In$_{3}$Al$_{3}$P$_{5}$Sb [Cm, No. 8], neutral Li interstitial defect ($\mathrm{Li_{i}}$), 36-atom cell, chemical potentials of the pure elements / r2SCAN (remark: doubtful) / formation energy 0.37 eV
MgPd$_{3}$O$_{6}$ [Cmmm, No. 65], neutral missing Mg atom (VMg), 40-atom cell, chemical potentials of the pure elements / PBEsol (remark: doubtful) / formation energy 7.64 eV